According to optB88-vdW, tetragonal V3Rh2Pt (110) [P4/mmm, #123] (3.8 Å slab) (remark: doubtful: it includes the strain energy of another functional's geometry) has a surface energy of 2.64 J/m2.

According to GGA-PBEsol, cubic SnPtGe (110) [F-43m, #216] (8.8 Å slab) has a surface energy of 0.76 J/m2.

At the r²SCAN level, the (100) surface of YMoO3 [Pnma] (11.8 Å film) (remark: not the ground state) shows a surface energy of 1.48 J/m2.

According to GGA-PBEsol, tetragonal BaMnFeAs2 (100) [I-4m2, #119] (5.9 Å slab) has a surface energy of 1.20 J/m2.